## ErCsO$_{2}$ (P6$_{3}$/mmc)
r²SCAN results
LTC in the direction of easiest heat flow at 300 K from the phonon Boltzmann equation at the r2SCAN level: 9.20 W/(m K)

## PrMgGa3 (Cmcm)
r²SCAN results
ρ(300 K): 39 μΩ-cm

## CrSb2S4Br (C2/m)
r²SCAN results
density ρ: 4.36 g cm⁻³
energy above the convex hull of competing phases: 29 meV atom⁻¹
atomisation energy per atom: 3.31 eV per atom

## (1 1 0)-oriented Tl$_{9}$Ir$_{4}$Er$_{11}$ surface (Cmmm)
r²SCAN results
workfunction: 3.5 eV

## (1 0 1)-oriented ZrTe$_{4}$ surface (P2$_{1}$/m)
r2SCAN+rVV10 results
surface formation energy: 0.2 J/m2

## Ga$_{2}$Se$_{3}$ (I4$_{1}$md)
r²SCAN results
density ρ: 4.44 g cm⁻³
energy above the convex hull of competing phases: 11 meV atom⁻¹
atomisation energy per atom: 3.35 eV per atom
lab value: Ga2Se3 (phase not stated): cohesive energy = 3.37 eV per atom (heats of formation)

## Zn$_{8}$Ni$_{4}$Li (I4/mmm)
r²SCAN results
density ρ: 7.28 g cm⁻³
energy above the convex hull of competing phases: 1 meV atom⁻¹
atomisation energy per atom: 2.68 eV per atom
density of states at the Fermi level: 0.38 per eV per atom

## zircon-type CrYO$_{4}$
r²SCAN results
density ρ: 4.31 g cm⁻³
energy above the convex hull of competing phases: -14 meV atom⁻¹
atomisation energy per atom: 6.00 eV per atom